{"compound": "DyTiO3Cl", "space_group": "C2/m", "method": "BSE on r2SCAN", "linear dichroism of the O K edge [Mb]": 2.14, "depth of the O K edge's first peak under the conduction band by the Bethe-Salpeter equation [eV]": 1.1}
{"compound": "wolframite-type InVO4", "space_group": "P2/c", "method": "BSE on r2SCAN", "linear dichroism of the O K edge [Mb]": 3.03, "depth of the O K edge's first peak under the conduction band by the Bethe-Salpeter equation [eV]": 1.4}
{"compound": "Ca3CdO4", "space_group": "Pmmn", "method": "BSE on r2SCAN", "linear dichroism of the O K edge [Mb]": 1.98, "depth of the O K edge's first peak under the conduction band by the Bethe-Salpeter equation [eV]": -1.0}
{"compound": "orthorhombic LaInO3", "method": "BSE on r2SCAN", "linear dichroism of the O K edge [Mb]": 1.46, "depth of the O K edge's first peak under the conduction band by the Bethe-Salpeter equation [eV]": -0.6}
{"compound": "pre-perovskite PbTiO3", "method": "BSE on r2SCAN", "linear dichroism of the O K edge [Mb]": 0.56, "depth of the O K edge's first peak under the conduction band by the Bethe-Salpeter equation [eV]": 0.3}
{"compound": "α-SrSiO3", "space_group": "C2/c", "method": "BSE on r2SCAN", "linear dichroism of the O K edge [Mb]": 2.42, "depth of the O K edge's first peak under the conduction band by the Bethe-Salpeter equation [eV]": 0.5}
{"compound": "KHoO2", "space_group": "R-3m", "method": "BSE on r2SCAN", "linear dichroism of the O K edge [Mb]": 1.70, "depth of the O K edge's first peak under the conduction band by the Bethe-Salpeter equation [eV]": 0.2}
{"compound": "Tl2CuAsO4", "space_group": "P21", "method": "BSE on r2SCAN", "linear dichroism of the O K edge [Mb]": 1.81, "depth of the O K edge's first peak under the conduction band by the Bethe-Salpeter equation [eV]": -0.9}
{"compound": "Ag2TiO3", "space_group": "C2/c", "method": "BSE on r2SCAN", "linear dichroism of the O K edge [Mb]": 1.81, "depth of the O K edge's first peak under the conduction band by the Bethe-Salpeter equation [eV]": -0.2}
{"compound": "Ca3HgO4", "space_group": "Pmmn", "method": "BSE on r2SCAN", "linear dichroism of the O K edge [Mb]": 2.14, "depth of the O K edge's first peak under the conduction band by the Bethe-Salpeter equation [eV]": 0.4}
{"compound": "Zn3(AsO4)2", "space_group": "P2_1/c", "method": "BSE on r2SCAN", "linear dichroism of the O K edge [Mb]": 4.30, "depth of the O K edge's first peak under the conduction band by the Bethe-Salpeter equation [eV]": 1.1}
{"compound": "LaNb7O19", "space_group": "P321", "method": "BSE on r2SCAN", "linear dichroism of the O K edge [Mb]": 2.38, "depth of the O K edge's first peak under the conduction band by the Bethe-Salpeter equation [eV]": -0.1}
{"compound": "CeSiO4", "space_group": "I41/amd", "method": "BSE on r2SCAN", "linear dichroism of the O K edge [Mb]": 0.57, "depth of the O K edge's first peak under the conduction band by the Bethe-Salpeter equation [eV]": 1.2}
{"compound": "Ca2Bi2O2Se3", "space_group": "C2/m", "method": "BSE on r2SCAN", "linear dichroism of the O K edge [Mb]": 3.62}
{"compound": "Ba2CuO2I", "space_group": "P2_1/m", "method": "BSE on r2SCAN", "linear dichroism of the O K edge [Mb]": 2.01, "depth of the O K edge's first peak under the conduction band by the Bethe-Salpeter equation [eV]": 1.1}
{"compound": "LaDyO3", "space_group": "Pnma", "method": "BSE on r2SCAN", "linear dichroism of the O K edge [Mb]": 0.93, "depth of the O K edge's first peak under the conduction band by the Bethe-Salpeter equation [eV]": 0.7}
{"compound": "P2Te2O9", "space_group": "Cc", "method": "BSE on r2SCAN", "linear dichroism of the O K edge [Mb]": 3.13, "depth of the O K edge's first peak under the conduction band by the Bethe-Salpeter equation [eV]": 1.6}
{"compound": "Ce4ZrO10", "space_group": "R-3m", "method": "BSE on r2SCAN", "linear dichroism of the O K edge [Mb]": 1.11, "depth of the O K edge's first peak under the conduction band by the Bethe-Salpeter equation [eV]": 0.6}
{"compound": "orthorhombic Ba2SiO4", "space_group": "Pnma", "method": "BSE on r2SCAN", "linear dichroism of the O K edge [Mb]": 1.71, "depth of the O K edge's first peak under the conduction band by the Bethe-Salpeter equation [eV]": 0.7}
{"compound": "CaTeO3", "space_group": "P2_1", "method": "BSE on r2SCAN", "linear dichroism of the O K edge [Mb]": 5.27, "depth of the O K edge's first peak under the conduction band by the Bethe-Salpeter equation [eV]": 1.5}
{"compound": "MgSeO3", "space_group": "Pnma", "method": "BSE on r2SCAN", "linear dichroism of the O K edge [Mb]": 2.27, "depth of the O K edge's first peak under the conduction band by the Bethe-Salpeter equation [eV]": 2.7}
{"compound": "NaInSi2O6", "space_group": "C2/c", "method": "BSE on r2SCAN", "linear dichroism of the O K edge [Mb]": 1.69, "depth of the O K edge's first peak under the conduction band by the Bethe-Salpeter equation [eV]": 0.3}
{"compound": "CO2 phase III", "method": "BSE on r2SCAN", "linear dichroism of the O K edge [Mb]": 5.97, "depth of the O K edge's first peak under the conduction band by the Bethe-Salpeter equation [eV]": 6.1}
{"compound": "LaSb3O9", "space_group": "Cmcm", "method": "BSE on r2SCAN", "linear dichroism of the O K edge [Mb]": 2.48, "depth of the O K edge's first peak under the conduction band by the Bethe-Salpeter equation [eV]": -0.2}